Crystal & Symmetry & Case & Method & Lowest optical phonon frequency at Γ (imaginary shown as negative) [1/cm] \\
\hline
MgZnTe2 & I-42d & -1% biaxial strain in the (110) plane & HSE06 & 56.20 \\